When TaC-gated AlN/GaN under −2% strain with a 12 ML barrier and In incorporated in channel monolayer 2 is calculated with LDA (remark: planes in order from the GaN), the sheet density is 21.4 10¹²/cm², the mean barrier height is 2.25 eV, the least buckling of a nitride plane is 0.58 Å, the depth of the electron gas is 3.47 Å and the subband splitting is 1.06 eV.
We ran r2SCAN+rVV10 on trigonal NaCoS2 [P-3m1] and found that its net magnetic moment is 0.00 μB/atom.
When the (001) surface plane of tetragonal niobium oxyphosphate is calculated with r2SCAN meta-GGA, the ionisation energy by the slab's functional is 9.31 eV and the electron affinity by the slab's functional is 5.49 eV.
When PbZnF6 [R-3] is calculated with r2SCAN+rVV10, the formation energy is -2.32 eV/atom.
When Ca3NdNi4 [P-6m2] is calculated with r2SCAN meta-GGA, the formation energy is -0.16 eV/atom.
When the (0001) surface plane of hexagonal ScTaN2 [P6_3/mmc] is calculated with r2SCAN meta-GGA, the surface energy is 3.19 J/m2.
We ran r2SCAN meta-GGA on Y5Ni2Pb [Cmcm] (remark: the magnetic order is undecided) and found that its net magnetic moment is 0.06 μB/atom.
When (dimethylamino)trimethylsilane (DMATMS) at 140 °C is calculated with B3LYP-D3(BJ), the saddle energy on oxide is 0.30 eV and the reaction energy on oxide is -0.83 eV.
We ran r2SCAN meta-GGA on tetragonal Hf2PdAg2 [I4/mmm] (remark: the magnetic order is undecided) and found that its largest atomic moment is 0.25 μB, its magnetisation is 0.12 T, its size of the spin polarisation at Fermi level is 25 % and its lead of parallel spins over the best other order is 1 meV per magnetic atom.
When rhombohedral lead(IV) sulfide [R-3m] is calculated with r2SCAN+rVV10, the theoretical band gap is 0.20 eV.
We ran band alignment in G0W0 (on r2SCAN's bands) on the (001) surface plane of monoclinic USb2O6 [C2/m] and found that its ionisation energy by G0W0 is 6.59 eV and its electron affinity by G0W0 at the most stable face is 2.74 eV.
When GaN: GaN with 1 F, 1 N and 1 Si added, and 1 Ga removed, structure afb8c6 is calculated with PBEsol, the energy from the start is -0.88 eV.